Simulation summary

## Tl4Sb4TeS7 (R3m)
vdW-DF-cx results
mean atomic volume: 26.6 Å³ per atom

## Sr3Fe2B4C4AsP (Pcca)
r²SCAN results
mean atomic volume: 14.0 Å³ per atom

## AlHfO2(BO3) (Cc)
r²SCAN results
mean atomic volume: 10.2 Å³ per atom

## LaGaAl (I41md)
r²SCAN results
mean atomic volume: 24.5 Å³ per atom